First-principles data

substitutional P on the Si site with added H near the SiO2/Si(001) interface, at a depth of 7.8 Å in the Si from interface 1 / r2SCAN meta-GGA (remark: one site in one model; shallow levels aren't counted; the passivant doesn't stay bonded at the defect) / stable charge state at the Si VBM: 2 e / stable charge state at the Si CBM: 0.00 e
near-interface O vacancy with incorporated H in the Si4O5N2/Si(001) stack, depth in a-Si4O5N2 = 1.5 Å, relative to interface 1 / r2SCAN meta-GGA (remark: one site in one model; shallow levels aren't counted; the passivant doesn't stay bonded at the defect) / stable charge state at the Si VBM: 1 e / stable charge state at the Si CBM: -1 e
near-interface Si dangling bond (back bonds to two Si, one O) with S added, HfO2/SiO2 on Si(001), 0.5 Å into the silicon from its lower (001) interface with SiO2 (interface 4) / HISS (remark: one site in one model; shallow levels aren't counted; a lower structure may be missing; the passivant also bonds to other atoms; its rebonding leaves an atom further out short of a bond; its depth differs with its charge) / stable charge state at the Si VBM: 1 e / stable charge state at the Si CBM: -1 e
substitutional P on the Si site with added H near the HfO2/Si(001) interface, 0.4 Å into the silicon from its upper (001) interface with HfO2 (interface 1) / TASK (remark: one site in one model; shallow levels aren't counted; includes a wider rearrangement of the stack) / stable charge state at the Si VBM: 0.00 e / stable charge state at the Si CBM: -2 e